Calculated properties

RPBE predicts that in-plane migration of the B interstitial along the Σ3 (111)[1-10] symmetric tilt boundary of CsCl-structure RhAl (remark: not checked against measurements) has an E_seg relative to the same defect in bulk RhAl (negative = bound) of -2.89 eV.